First-principles data

A full inhibitor layer of butanethiol (bound by BuSH → C4H9S* + H*) on clean C54-TiSi2(001) surface (A = 1.57 nm², θ = 5.1 molecules nm⁻²) was studied in r²SCAN+rVV10 (remark: the slab has a lower form), where its work function φ equals 3.17 eV.

The reaction Mo(MeCp)(CO)2(NO) → O* + C8H7MoNO2* (Mo(MeCp)(CO)2(NO) = dicarbonyl(methylcyclopentadienyl)(nitrosyl)molybdenum) at a full inhibitor layer of acetic acid (bound by AcOH → C2H3O* + O* + ½ H2; 3.9 per nm²), less one molecule per cell, on bare Mo(110) surface (supercell area 1.54 nm², p_gas = 10 Pa) was studied in transition-state theory on r²SCAN+rVV10 (remark: not checked against measurements; an unconfirmed saddle; with estimated vibrations), where its log₁₀ of the net reaction rate per surface site (s⁻¹) at 150 °C, side reactions ignored equals 4.2, its log₁₀ of the net reaction rate per surface site (s⁻¹) at 250 °C, side reactions ignored equals 4.2 and its log₁₀ of the net reaction rate per surface site (s⁻¹) at 350 °C, side reactions ignored equals 4.1.

The reaction hexyne → C6H9* + H* (by C-H scission; hexyne = 3-hexyne) on bare W(110) (1.13 nm² cell, gas at 10 Pa) was studied in transition-state theory on rev-vdW-DF2//r²SCAN+rVV10 (remark: this method missed its lab check on sticking probabilities; assumes that the H is carried off), where its log₁₀ of the net reaction rate per surface site (s⁻¹) at 150 °C, side reactions ignored equals 4.5, its log₁₀ of the net reaction rate per surface site (s⁻¹) at 250 °C, side reactions ignored equals 4.4, its log₁₀ of the net reaction rate per surface site (s⁻¹) at 350 °C, side reactions ignored equals 4.4 and its log₁₀ of the net reaction rate per surface site (s⁻¹) at 450 °C, side reactions ignored equals 4.3.

The reaction H(g) + Cl* → HCl(g) (abstraction by a radical) at a surface Si atom on Cl-terminated Si0.75Ge0.25(001)-(2×1) at the in-plane lattice parameter of Si (−1.0% strain) (2.36 nm² slab cell) was studied in HSE06-D3(BJ)//r²SCAN+rVV10 with a CCSD(T) cluster correction (remark: r2SCAN+rVV10 missed its lab check on barriers; one random arrangement of the alloy), where its activation energy from the adsorbed state equals 0.52 eV, its saddle-point energy relative to the separated reactants equals 0.51 eV, its reverse reaction barrier relative to the adsorbed product state equals 1.11 eV and its overall energy barrier including desorption (largest rise from any state to a later one) equals 0.52 eV.

Within rev-vdW-DF2//r²SCAN+rVV10, the removal of one surface atom as NiI2(g) on initially bare NiSi(010), in the setting Pnma, whose b is the shortest axis, after adsorbing 10.6 I per nm² (1.13 nm² cell) (remark: not checked against measurements; a rebuilt layer, which a real surface needn't reach; an upper bound; the starting surface has a lower form) is found to have a minimum removal energy over the sites sampled, any ligands coming from the surface of 2.78 eV.

Within ωB97M-V/SMD//B3LYP-D4 with no outer waters, [MgF(OH)(H2O)4]⁰(aq) (distorted octahedral singlet complex) is found to have an intrinsic atomic orbital (IAO) charge of the Mg atom of 1.66 e, a F ligand charge (IAO) of -0.92 e, a mean IAO charge of the aqua ligands of 0.02 e, an IAO charge on the hydroxide ligand of -0.82 e and an IAO partial charge of the most positively charged hydrogen atom of 0.429 e.

Within rev-vdW-DF2//r²SCAN+rVV10, MoCl5 adsorbed on a full inhibitor layer of butanethiol (bound by BuSH + OH* → C4H9S* + H2O; 4.1 per nm²), less one molecule per cell, on amorphous WO3 with 4.1 OH per nm² (a model of tungsten's native oxide) (1.46 nm² cell) (remark: not checked against measurements; includes a rearrangement of the surface; one patch of a glass that a learned potential made) is found to have a molecular ΔE_ads (negative for binding) of -1.21 eV.

Ti adatom on free-standing 1L 1H-MoSe2 with a V_Mo + 3V_Se defect complex of adjacent sites, cut from the upper face (adsorption minimum, atom coming from beneath the sheet) was studied in r²SCAN+rVV10 (remark: this method missed its lab check), where its out-of-plane position relative to the sheet center plane equals -0.42 Å.

the aqueous cleavage of the Al-O bond of Al(OH)2(H2O)-OSi(OH)3 (a cluster model of a silicate of Al) by HF2⁻ with NH4⁺ (via initial addition of the incoming ligand to the metal, 1 M etchant as a preformed complex, 3 added explicit waters) was studied in PBE0-D3(BJ)/SMD//B3LYP-D4 (remark: this method missed its lab check; in ωB97M-V/SMD it lies below a neighboring minimum, so is no barrier from that side; includes the metal's uptake of water; the metal may hold too few waters; forms with a further bridge, which can be much lower, were left out), where its Gibbs free energy change at 25 °C on going from the separated reactants to transition state 4 (breaking of the Al-O bond) equals -46.6 kJ mol⁻¹.

the aqueous reaction with reactants H2O2 and Si(OH)(SiH3)2(SnH3) and products H2O and Si(OH)(SiH3)(SnH3)(OSiH3) (1 molar in pure water, molecules treated as undissociated, explicit solvent omitted) was studied in PBE0-D3(BJ)/SMD//B3LYP-D4 (remark: checked against only a few measurements), where its Gibbs free energy of reaction at 25 °C equals -486.8 kJ mol⁻¹.

B trapped at a vacancy of Al in rhodium aluminide in Pm-3m, #221 was studied in PBEsol on rescaled r²SCAN geometries (remark: not checked against measurements), where its log₁₀(N_vac/N_host) for a trapped B fraction of 0.5 at T = 100 °C equals -42.3, its log₁₀(N_vac/N_host) for a trapped B fraction of 0.5 at T = 400 °C equals -24.0 and its log₁₀(N_vac/N_host) for a trapped B fraction of 0.5 at T = 800 °C equals -15.6.

An In atom (bonded to 6 O at 2.13 to 2.27 Å) in amorphous mixed oxide of indium, gallium and zinc in the atomic proportions 2:2:1 (pristine, quenched model 7) was studied in HSE06 on r²SCAN geometries (remark: such values missed their lab check, which had only other elements; a learned potential made the glass), where its ¹¹⁵In nuclear quadrupole coupling constant (C_Q) equals 175 MHz.

Within optB86b-vdW, PtSe2 on SnS2 (antiparallel heterobilayer, AbC AcB stacking) (stacking listed bottom to top, anions in uppercase, layers strained to a common in-plane lattice constant) (remark: not checked against measurements) is found to have an energy of the valence band top measured from the vacuum level above of -5.782 eV and a CBM vs. vacuum (top surface) of -5.292 eV.

the molecular O2 interstitial defect in amorphous InGaO (In/Ga = 3/1) (charge 0, as a triplet O2 molecule, with O bonded to In at 2.64 Å, and O bonded to no metal) was studied in DFT-r2SCAN (remark: a learned potential made the glass), where its O–O bond distance equals 1.221 Å, its harmonic wavenumber of the highest localised defect vibration (host immobilised) equals 1447 cm^-1 and its mean QTAIM charge of those O atoms equals -0.10 e.

An ordered monolayer of the amine C10H6F17N (R-NH2 → RNH2*, R = 1H,1H,2H,2H-perfluorodecyl) on bare (001)-oriented monoclinic HfO2 surface was studied in optB88-vdW on rev-vdW-DF2 geometries (remark: this kind of calculation missed its lab check; at one density or more, includes a rearrangement of the surface), where its molecular areal density of lowest energy per molecule (candidates 1.9, 2.53 and 3.79) equals 2.53 molecules/nm².

An yttrium substitutional on zinc in IGZO in R3m, #160 (ordered model, q = +1, n_def = 1×10²⁰ cm⁻³, without phonon-carrier scattering) was studied in PBEsol (partly with r²SCAN force constants) + T-matrix and Boltzmann transport (remark: the same calculation in r2SCAN missed its lab check on dopants that give free carriers; the real, disordered material conducts heat much less well), where its mean inverse phonon lifetime at 0.5 THz from the defect mass difference alone equals 0.00074 ns⁻¹, its mean inverse phonon lifetime at 1 THz from the defect mass difference alone equals 0.013 ns⁻¹, its mean inverse phonon lifetime at 1.5 THz from the defect mass difference alone equals 0.082 ns⁻¹, its mean inverse phonon lifetime at 2 THz from the defect mass difference alone equals 0.46 ns⁻¹, its mean inverse phonon lifetime at 3 THz from the defect mass difference alone equals 8.5 ns⁻¹ and its mean inverse phonon lifetime at 4 THz from the defect mass difference alone equals 15 ns⁻¹.

dissociative electron capture by gaseous CF3I to give CF2I⁻ and atomic fluorine was studied in CCSD(T)//ωB97X-D3(BJ) (remark: not checked against measurements), where its thermochemical threshold at 0 K equals 2.63 eV.

CH3NHCCH2 adsorbed on Rh(111) was studied in r²SCAN+rVV10//rev-vdW-DF2 (remark: the same calculation in rev-vdW-DF2 missed its lab check; the slab's lower magnetic state isn't used), where its E_form (ref. CH4(g), NH3(g), H2(g)) equals 2.29 eV.

an isolated neutral Ga–Mo atom pair (lab energies for Mo on stationary Ga, classical scattering off the repulsive wall of the lowest electronic state found) was studied in scalar-relativistic r²SCAN (remark: not checked against measurements), where its Sn(E = 238 eV) equals 494 eV Å², its Sn(E = 713 eV) equals 916 eV Å², its Sn(E = 2376 eV) equals 1660 eV Å² and its Sn(E = 7128 eV) equals 2700 eV Å².

gaseous OsF3 (name: osmium trifluoride) was studied in r²SCAN-D4//ωB97X-D3(BJ) (remark: not checked against measurements; includes a large, rough spin-orbit shift; not a one-electron transition, so may not be a spectrum's first strong band), where its anion vertical detachment energy equals 2.90 eV.

GaAs (F-43m) at a substitutional Te doping level of 6.9×10²⁰ cm⁻³ (As-site dopant fraction x = 3.12%) (non-SOC calculation, ordered array of neutral impurities, host at its undoped r2SCAN lattice constants) was studied in LAK on r²SCAN geometries (remark: not checked against measurements; the sampled k-points may miss some valleys), where its Fermi level position with respect to the conduction band edge (EF − Ec) equals 0.575 eV.

Within r²SCAN+rVV10, polar Pca2₁ HfO2 containing Ba on 3.12% of cation sites together with compensating O-site vacancies on 1.56% of O sites ((111) growth plane, -3% biaxial strain, disorder represented by a single quasi-random Hf31BaO63 supercell) is found to have an average Bader charge of Ba of 1.51 e, an average Bader charge of Hf of 2.71 e and an average Bader charge of O of -1.36 e.

Within ωB97M-V//ωB97X-D3(BJ), the gas-phase dissociation TaCl2⁻ → TaCl + Cl⁻ (remark: not checked against measurements; includes a large, rough spin-orbit shift; a ground state's spin is unsure) is found to have a 0 K dissociation energy of 3.03 eV.

the reaction CH3C(C)OH* → CH3C(C)O* + H* on Ru/Si-terminated CsCl-type RuSi(110) was studied in RPBE//rev-vdW-DF2, where its activation energy from the adsorbed reactant equals 0.58 eV.

Within rev-vdW-DF2//r²SCAN+rVV10, the reaction Hf(OtBu)4 → Hf(OtBu)3* + OtBu* (Hf(OtBu)4 = tetrakis(tert-butoxo)hafnium) at a full inhibitor layer of aniline (bound by aniline → C6H6N* + ½ H2; 1.9 per nm²) on bare Ru(0001) surface (lateral cell area: 1.57 nm²) (remark: not checked against measurements) is found to have an ETS − E(separated reactants) of -0.15 eV, an activation barrier from the adsorbed state of 0.77 eV, a shift of the transition-state energy by the inhibitor, inhibited less uninhibited surface, each at its best site of 1.51 eV and an energy change of reaction from isolated reactants to adsorbed products of -0.53 eV.

Interstitial silver in cubic diamond (carbon) was studied in DD-RSH-CAM, where its d_min(Ag–C), q = +1 equals 1.76 Å, its d_min(Ag–C), q = 0 equals 1.81 Å and its d_min(Ag–C), q = -1 equals 1.80 Å.

Within ωB97M(2)//PBE0-D3(BJ), the gas-phase reaction MoF2Cl3 → MoF2Cl2 + Cl is found to have a bond dissociation enthalpy, ΔH_298 of 228.9 kJ mol⁻¹.

the transition state of the gas-phase reaction Al(CH3CH(CH3)O)(CH3)2 + cyclo[OSiH2OSiH2OSiH2OSiH2] → Al(OSiH2OSiH2OSiH2OSiH2OCH(CH3)2)(CH3)2 (singlet path, step 2 of 2; second reactant: a molecular model of a siloxane ring of four Si; surface modeled: silica) was studied in ωB97X-D3(BJ), where its distance between the Si and O atoms that become bonded in the reaction equals 1.83 Å and its Mayer bond order for the silicon–oxygen bond established in the course of the reaction equals 0.71.

Within RPBE on r²SCAN+rVV10 geometries, a shorted FeCAP made of (001)-oriented Pca21 ZrO2 and Ru(0001) electrodes (8 cation monolayers, misfit taken up by straining the hcp Ru, atomically abrupt interfaces, no domain walls, polarization referred to the cubic fluorite structure) (remark: not checked against measurements; the electrode is strained by up to 5.5%) is found to have an internal electric field along the film normal (positive along the polarization) of 1.0 MV/cm.

a 5-layer stack of WSe2 in AbA BaB CbC BcB CbC stacking (stacking order: bottom → top, anions: uppercase) was studied in HSE06 on r²SCAN+rVV10 geometries (remark: not checked against measurements), where its average electrostatic potential at the atoms of layer 2 relative to those of layer 1 (layers numbered from the bottom) equals 8.1 mV, its average electrostatic potential at the atoms of layer 3 relative to those of layer 2 (layers numbered from the bottom) equals 44.7 mV, its average electrostatic potential at the atoms of layer 4 relative to those of layer 3 (layers numbered from the bottom) equals 0.2 mV and its average electrostatic potential at the atoms of layer 5 relative to those of layer 4 (layers numbered from the bottom) equals -7.5 mV.

Within DFT-PBEsol, polar orthorhombic (Pca21) ZrO2 with Al on 12.5% of the cation sites and F on 6.25% of the anion sites (stress-free, one quasi-random Zr28Al4O60F4 cell, single domain, axis 1 the long one and 3 along the polarization as counted from fluorite) (remark: not checked against measurements; the polar phase is strongly distorted; a more distorted form of the stress-free polar phase is lower) is found to have an effective piezoelectric coefficient d33,f of a clamped film along c of -8.30 pm/V.

Within DFT-PBEsol, the B step (close-packed, with a triangular microfacet) on the (111) surface of cobalt disilicide (cubic fluorite, unreconstructed, terrace termination: full Si-Co-Si layer, step height: one layer, vicinal plane: (221), terrace width: 10.8 Å, edge: lowest in PBEsol energy at midpoint μ, least coordinated edge atom: Co (CN 6), edge composition: stoichiometric) (remark: rough, as it depends on the slab's thickness; such dipoles came out smaller than the few measured ones) is found to have a step-edge dipole p_step per unit cell along the step (positive if the work function drops) of 0.135 D.